A Ca-for-Pb substitution (CaPb) in PbFe2ZrO6 (space group R3, No. 146) (1 out of 4) was studied in DFT (PBE), where its lattice constant a equals 5.438 Å, its lattice constant c equals 14.24 Å, its mean distance from the doped site to its 6 nearest neighbours equals 2.420 Å and its change in volume per atom equals -1.074 %. Mg3ZnO4 (space group P-43m) was studied in rSCAN (remark: doubtful: it includes the strain energy of another functional's geometry), where its energy of mixing from ZnO and MgO in the F-43m structure equals -7.733 meV/atom. TaRuCo2 (space group P4/mmm, No. 123) was studied in DFT (PBEsol), where its density of states within about 0.4 eV of the Fermi level equals 1.063 states/eV per atom. A neutral Mg-site vacancy (VMg) in trirutile MgSb2O6 (36-atom simulation cell) was studied in LAK (remark: doubtful: the moment doesn't fit the electron count, so bands are partly filled on this k-mesh), where its net spin moment of the cell equals 1.387 μB and its largest spin moment on one atom equals 0.445 μB. Bi substituting for Si in β-MoSi2 (space group P6222) (1 in 18) was studied in DFT (PBEsol), where its substitution energy equals 4.58 eV. the GaAl2PAs2(010) surface (space group Imm2, No. 44) (6.0 Å thick) was studied in HSE06@PBE, where its ionization potential equals 5.77 eV. A sheet of TaNbWSe4S2 was studied in r2SCAN meta-GGA (remark: doubtful), where its electron affinity equals 5.38 eV. the ZrTiS2(110) surface (space group P4mm, No. 99) (9.8 Å thick) was studied in RPBE, where its density of states within about 0.2 eV of the Fermi level equals 0.719 states/eV per atom.